Simulation summary

r2SCAN+D3(BJ)-ATM run on Ga4W [Im-3m], neutral vacant Ga site (Va_Ga), 40-atom cell finished: max. atomic spin moment ms = 0.103 μB
GGA-PBEsol run on Na16SbSe15 [P3m1] finished: max. atomic spin moment ms = 0.238 μB
AM05 run on BaCrO7P2 [P-1] finished: max. atomic spin moment ms = 3.712 μB
HISS run on La2MgO6V (11-20) surface [R-3], 5.5 Å film (remark: doubtful: the result may have an error that comes from the set-up or the analysis) finished: max. atomic spin moment ms = 0.787 μB